Computed values

Formula  Symmetry  Case  Method  Remark  Result
α-quartz GeO2  P3121  Al on Ge's site next to Si on Ge's site, charge -1, C1 symmetry, local vibrational mode: the 4th highest of 11, shared by the defect's Al and Si, in a phonon gap  r2SCAN  -  fractional contribution to the kinetic energy of the mode from one oxygen atom located 1.75 Å from the defect aluminum 0.02; angle of the mode eigenvector to the crystallographic c axis at the defect's aluminum atom 66 deg
AlAs (aluminum arsenide)  -  pair made of a vacancy on the As sublattice and a H interstitial defect, charge -1, Cs symmetry, local vibrational mode: the 2nd highest of 5, a bend or wag of H across its bonds to Al and Al  r2SCAN  -  proportion of the vibrational mode's kinetic energy localised on the hydrogen of the defect 0.94; angle between ⟨110⟩ and the displacement of the defect H atom 1 deg
hexagonal La2O3  P-3m1  Si on La's site next to a vacancy of O, charge +2, at a 6-fold site of O, C1 but nearly Cs symmetry, local vibrational mode: the 2nd highest of 4, mainly a stretch of O-Si  r2SCAN  -  proportion of the vibrational mode's kinetic energy localised on the silicon of the defect 0.47; proportion of the vibrational mode's kinetic energy carried by an O neighbour 1.65 Å away from the Si of the defect (greater share of 2 such neighbours) 0.35; fractional contribution to the kinetic energy of the mode from one oxygen atom located 1.66 Å from the defect silicon 0.09; mode kinetic energy fraction on O at 1.65 Å from the defect Si atom (lower value of 2 such neighbors) 0.07; angle of the mode eigenvector to the crystallographic c axis at the defect's silicon atom 89 deg
baddeleyite-type hafnium dioxide  -  pair made of O-site C and Hf-site La, charge +3, at a 3-fold site of O, C1 symmetry, local vibrational mode: the 2nd highest of 3, mainly a stretch of O-C  r2SCAN  -  proportion of the vibrational mode's kinetic energy localised on the carbon of the defect 0.67; fractional contribution to the kinetic energy of the mode from one oxygen atom located 1.32 Å from the defect carbon 0.28; fractional contribution to the kinetic energy of the mode from one oxygen atom located 1.30 Å from the defect carbon 0.03
AlN (aluminum nitride)  -  pair made of Al-site Zr and a H interstitial defect, charge 0, Cs symmetry, local vibrational mode: the 2nd highest of 3  r2SCAN  -  proportion of the vibrational mode's kinetic energy localised on the hydrogen of the defect 0.96; angle of the mode eigenvector to the crystallographic c axis at the defect's hydrogen atom 89 deg
2H-tungsten diselenide  -  pair made of Se-site O and a vacancy on the W sublattice, 2H polytype, at the measured lattice, charge -1, Cs symmetry, local vibrational mode: the highest of 4  r2SCAN  the ground state's spin is unsure  proportion of the vibrational mode's kinetic energy localised on the oxygen of the defect 0.93; kinetic energy fraction of the mode localized on a W neighbor at 1.95 Å from the defect O 0.04; kinetic energy fraction of the mode localized on a W neighbor at 1.96 Å from the defect O 0.03; angle of the mode eigenvector to the crystallographic c axis at the defect's oxygen atom 36 deg
wurtzite ZnO  P63mc  Al on Zn's site next to Li on Zn's site, charge 0, Cs symmetry, local vibrational mode: the 6th highest of 10, in a phonon gap  r2SCAN  -  fractional contribution to the kinetic energy of the mode from one oxygen atom located 1.94 Å from the defect lithium 0.21; proportion of the vibrational mode's kinetic energy localised on the lithium of the defect 0.21; fractional contribution to the kinetic energy of the mode from one oxygen atom located 1.76 Å from the defect aluminum 0.07; fractional contribution to the mode kinetic energy from a Zn atom in the neighbourhood of the defect 0.07; proportion of the vibrational mode's kinetic energy carried by an O neighbour 1.80 Å away from the Al of the defect (greater share of 2 such neighbours) 0.06; fractional contribution to the kinetic energy of the mode from one oxygen atom located 1.79 Å from the defect aluminum 0.06
cubic scandium(III) oxide  Ia3̄, #206  pair made of Sc-site Al and a H interstitial defect, charge +1, C1 symmetry, local vibrational mode: the 2nd highest of 3, a bend or wag of H across its bond to O  r2SCAN  -  proportion of the vibrational mode's kinetic energy localised on the hydrogen of the defect 0.94; angle between ⟨100⟩ and the displacement of the defect H atom 23 deg
zinc-blende GaAs  F-43m  Ga on As's site next to N on As's site, charge 0, Cs symmetry, local vibrational mode: the 3rd highest of 3  r2SCAN  the ground state's spin is unsure; another spin is lower in r2SCAN  proportion of the vibrational mode's kinetic energy localised on the nitrogen of the defect 0.94; kinetic energy fraction of the mode localized on a Ga neighbor at 2.06 Å from the defect N 0.02; angle between ⟨100⟩ and the displacement of the defect N atom 26 deg
4H-silicon carbide  -  pair made of Si-site P and a vacancy on the Si sublattice, 4H polytype, charge -3, Cs symmetry, local vibrational mode: the highest of 3 found about its light atoms, mainly a stretch of C-P  r2SCAN  the defect has a further local mode, which wasn't calculated  kinetic energy fraction of the mode localized on a C neighbor at 1.69 Å from the defect P 0.66; proportion of the vibrational mode's kinetic energy localised on the phosphorus of the defect 0.11
C  Fd-3m  B on C's site next to Mg on C's site, charge +1, C3v symmetry, local vibrational mode: the only one, 2-fold degenerate  r2SCAN  -  proportion of the vibrational mode's kinetic energy localised on the boron of the defect 0.26; fraction of the mode's kinetic energy on a C atom 1.52 Å from the defect's B atom (largest fraction among 3 such atoms) 0.16; kinetic energy fraction of the mode localized on the 2nd largest contributor of the 3 C neighbors at 1.52 Å from the defect B 0.15; kinetic energy fraction of the mode localised on the 3rd largest contributor of the 3 C neighbours at 1.52 Å from the defect B 0.14
InP (indium(III) phosphide)  -  pair made of In-site Mg and a P antisite on the In site, charge 0, C1 symmetry, local vibrational mode: the 3rd highest of 12 found about its light atoms  r2SCAN  further local modes may be missing; less sure, as it changed much with one k-point; may lie within the host's longitudinal optical band  proportion of the vibrational mode's kinetic energy localised on the phosphorus of the defect 0.28; proportion of the vibrational mode's kinetic energy localised on the magnesium of the defect 0.16; fractional contribution to the mode kinetic energy from one P neighbor 2.30 Å from the defect's P 0.10; fraction of the mode's kinetic energy on a P atom 2.51 Å from the defect's Mg atom (larger fraction of 2 such atoms) 0.07; fractional contribution to the mode kinetic energy from one P neighbor 2.25 Å from the defect's P 0.07; fractional contribution to the mode kinetic energy from one P neighbor 2.31 Å from the defect's P 0.07
ZnSe (zinc(II) selenide)  -  pair made of Zn-site Al and Zn-site Li, charge 0, Cs symmetry, local vibrational mode: the 5th highest of 6  r2SCAN  -  proportion of the vibrational mode's kinetic energy localised on the aluminum of the defect 0.78; fraction of the mode's kinetic energy on a Se atom 2.42 Å from the defect's Al atom (largest fraction among 3 such atoms) 0.09; proportion of the vibrational mode's kinetic energy localised on the lithium of the defect 0.04; kinetic energy fraction of the mode localized on the 2nd largest contributor of the 3 Se neighbors at 2.42 Å from the defect Al 0.03; kinetic energy fraction of the mode localised on the 3rd largest contributor of the 3 Se neighbours at 2.42 Å from the defect Al 0.03; angle between ⟨111⟩ and the displacement of the defect Al atom 27 deg
zinc-blende GaP  F-43m  Mg on Ga's site next to Si on Ga's site, charge 0, Cs symmetry, local vibrational mode: the 4th highest of 4 found about its light atoms, in a phonon gap  r2SCAN  -  kinetic energy fraction of the mode localized on a P neighbor at 2.24 Å from the defect Si 0.13; proportion of the vibrational mode's kinetic energy localised on the silicon of the defect 0.11; fractional contribution to the mode kinetic energy from a Mg atom in the neighbourhood of the defect 0.10; fraction of the mode's kinetic energy on a nearby Ga atom (larger contribution of 2 such atoms) 0.10; fraction of the mode's kinetic energy on a nearby Ga atom (smaller contribution of 2 such atoms) 0.10; kinetic energy fraction of the mode localized on a P neighbor at 2.28 Å from the defect Si 0.04
α-aluminium oxide  R3̄c, #167  pair made of O-site C and a Cu interstitial defect, charge 0, C1 symmetry, local vibrational mode: the 2nd highest of 2  r2SCAN  may lie within the host's longitudinal optical band  proportion of the vibrational mode's kinetic energy localised on the carbon of the defect 0.68; fractional contribution to the kinetic energy of the mode from one aluminum atom located 1.92 Å from the defect carbon 0.05; fractional contribution to the kinetic energy of the mode from one aluminum atom located 1.95 Å from the defect carbon 0.03; angle of the mode eigenvector to the crystallographic c axis at the defect's carbon atom 86 deg
GaN (gallium(III) nitride)  -  pair made of Ga-site Al and a vacancy on the Ga sublattice, charge -2, C1 symmetry, local vibrational mode: the 5th highest of 5 found about its light atoms, in a phonon gap  r2SCAN  -  proportion of the vibrational mode's kinetic energy localised on the aluminum of the defect 0.33; fraction of the mode's kinetic energy on a nearby N atom (larger contribution of 2 such atoms) 0.12; fractional contribution to the mode kinetic energy from a Ga atom in the neighbourhood of the defect 0.08; fraction of the mode's kinetic energy on a nearby N atom (smaller contribution of 2 such atoms) 0.06; fractional contribution to the kinetic energy of the mode from one nitrogen atom located 1.91 Å from the defect aluminum 0.05; angle of the mode eigenvector to the crystallographic c axis at the defect's aluminum atom 16 deg